amorphous Al₂O₃ film surface with an areal OH density of 7.2/nm², reaction [C3H7O]* + MoCl5 → Cl* + [C3H7O]MoCl4 at a full inhibitor layer of isopropanol (bound by iPrOH + OH* → C3H7O* + H2O; 3.6 per nm²), less one molecule per cell,, in-plane cell area 1.11 nm², pressure of the gas 10 Pa by transition-state theory on rev-vdW-DF2//r²SCAN+rVV10 (remark: not checked against measurements; an unconfirmed saddle; one patch of a glass that a learned potential made; the slab has a lower form; with estimated vibrations) → lg(r_net / s⁻¹) per site, competing pathways excluded, T = 250 °C 2.9, lg(r_net / s⁻¹) per site, competing pathways excluded, T = 400 °C 1.8, lg(r_net / s⁻¹) per site, competing pathways excluded, T = 550 °C 1.1
bare W(110), reaction APTES → C9H22NO3Si* + H* (by C-H scission; APTES = (3-aminopropyl)triethoxysilane), 1.13 nm² cell, gas at 10 Pa by transition-state theory on r²SCAN+rVV10 (remark: this method missed its lab check on sticking probabilities; with estimated vibrations) → lg(r_net / s⁻¹) per site, competing pathways excluded, T = 150 °C 4.2, lg(r_net / s⁻¹) per site, competing pathways excluded, T = 250 °C 4.2, lg(r_net / s⁻¹) per site, competing pathways excluded, T = 350 °C 4.2, lg(r_net / s⁻¹) per site, competing pathways excluded, T = 450 °C 4.1
amorphous SiO₂ film surface with an areal OH density of 4.1/nm², reaction MoOF4 → MoOF3* + F* at a full inhibitor layer of (dimethylamino)trimethylsilane (bound by SiMe3(NMe2) + H* → SiC3H9* + C2H7N; 2.8 per nm²), in-plane cell area 1.45 nm², pressure of the gas 10 Pa by transition-state theory on r²SCAN+rVV10 (remark: not checked against measurements; a product has no bond to the surface, and might desorb; an unconfirmed saddle; one patch of a glass that a learned potential made; the product can fall back, so it assumes a further step that takes 1 s; the slab has a lower form; with estimated vibrations) → lg(r_net / s⁻¹) per site, competing pathways excluded, T = 250 °C -7.5, lg(r_net / s⁻¹) per site, competing pathways excluded, T = 400 °C -8.9, lg(r_net / s⁻¹) per site, competing pathways excluded, T = 550 °C -9.8
bare TiN(100), reaction [C4H7O]* + Mo(cht)(CO)3 → [C4H7O]Mo(cht)(CO)2* + CO (Mo(cht)(CO)3 = tricarbonyl(cycloheptatriene)molybdenum) at a full inhibitor layer of butanal (bound by butanal → C4H7O* + ½ H2; 5.6 per nm²), 1.78 nm² cell, gas at 10 Pa by transition-state theory on optB88-vdW//r²SCAN+rVV10 (remark: not checked against measurements; a spectator ligand has slipped on or left its metal; its electronic state is in doubt; with estimated vibrations) → lg(r_net / s⁻¹) per site, competing pathways excluded, T = 150 °C -30.4, lg(r_net / s⁻¹) per site, competing pathways excluded, T = 250 °C -25.2, lg(r_net / s⁻¹) per site, competing pathways excluded, T = 350 °C -21.7